Computed values

added Li atom in a-HfO2, for q = +1, averaged over cells with only the lowest-energy site of each counted by r²SCAN (remark: this method missed its lab check; a learned potential made the glass) → distance from Li to its nearest atom 1.89 Å
cubic CSi (space group F-43m), Li_i at the Si-terminated core of the 30° Shockley partial, Burgers vector 1/6⟨112⟩, line along ⟨110⟩, glide plane (111), core structure: glide set, with its core atoms paired along the line, one defect per 12.3 Å of line by r²SCAN → distance from Li to its nearest atom (at the core, charge +1) 2.03 Å, Löwdin charge of Li (at the core, charge +1) 0.79 e, distance of its best site from the core's centre (charge +1) 0.6 Å, excess Voronoi volume of its best site in the clean core (charge +1) 5.5 %
cubic GaP (space group F-43m), Li interstitial at the Ga-core Lomer dislocation, Burgers vector 1/2⟨110⟩, line along ⟨110⟩, glide plane (001), core structure: 5/7 ring, one defect per 15.4 Å of line by r²SCAN (remark: the crystal between the cell's cores is strongly sheared) → distance from Li to its nearest atom (at the core, charge +1) 2.62 Å, Löwdin charge of Li (at the core, charge +1) 0.76 e, distance of its best site from the core's centre (charge +1) 0.7 Å, excess Voronoi volume of its best site in the clean core (charge +1) 10.1 %